Computed values

1. orthorhombic B6GeLi (space group Cmce), H in an interstitial position: the study of a defect (r²SCAN+rVV10, against HSE06's band edges) defect formation energy (DFE) with EF at the center of the band gap, under defect-favoring growth conditions 1.82 eV
2. tetragonal Ge2O6Ti (space group P42/mnm), F in an interstitial position: the study of a defect (r²SCAN, against HSE06's band edges) defect formation energy (DFE) with EF at the center of the band gap, under defect-favoring growth conditions 4.06 eV, interstitial incorporation energy of fluorine from its elemental phase, with the Fermi level at the centre of the band gap 1.37 eV
3. orthorhombic AgLuS2 (space group Pnma), P substitutional on S: the study of a defect (r²SCAN, against HSE06's band edges) defect formation energy (DFE) with EF at the center of the band gap, under defect-favoring growth conditions 1.31 eV
4. LaOSe (space group Cmce), interstitial H: the study of a defect (r²SCAN, against HSE06's band edges) defect formation energy (DFE) with EF at the center of the band gap, under defect-favoring growth conditions 1.74 eV
5. trigonal Bi2Br9Cd2I3Mg (space group P31m), Pb substitutional on Bi: the study of a defect (r²SCAN+rVV10, against HSE06's band edges) defect formation energy (DFE) with EF at the center of the band gap, under defect-favoring growth conditions 0.73 eV
6. trigonal Ge2La6S14Sn (space group P3), H in an interstitial position: the study of a defect (r²SCAN, against HSE06's band edges) defect formation energy (DFE) with EF at the center of the band gap, under defect-favoring growth conditions 1.17 eV
7. orthorhombic AlMgSbTe (space group Pca21), Zn substitutional on Al: the study of a defect (r²SCAN+rVV10, against HSE06's band edges, with one trapped carrier's self-interaction removed) defect formation energy (DFE) with EF at the center of the band gap, under defect-favoring growth conditions -0.02 eV
8. hexagonal AsB (space group P63mc), H in an interstitial position: the study of a defect (r²SCAN+rVV10, against HSE06's band edges) defect formation energy (DFE) with EF at the center of the band gap, under defect-favoring growth conditions 3.03 eV
9. BPH (space group Cm), Si on P's site: the study of a defect (r²SCAN+rVV10, against HSE06's band edges) defect formation energy (DFE) with EF at the center of the band gap, under defect-favoring growth conditions 0.75 eV
10. monoclinic AlN4VZn2 (space group Pc), Si substitutional on vanadium: the study of a defect (r²SCAN, against HSE06's band edges, with one trapped carrier's self-interaction removed) defect formation energy (DFE) with EF at the center of the band gap, under defect-favoring growth conditions 0.63 eV
11. inverse spinel Ga2MgO4 (space group Imma), H in an interstitial position: the study of a defect (r²SCAN, against HSE06's band edges) defect formation energy (DFE) with EF at the center of the band gap, under defect-favoring growth conditions 0.62 eV
12. triclinic Al2AsBeInSe4 (space group P1), N substitutional on Se: the study of a defect (r²SCAN+rVV10, against HSE06's band edges, with one trapped carrier's self-interaction removed) defect formation energy (DFE) with EF at the center of the band gap, under defect-favoring growth conditions 1.83 eV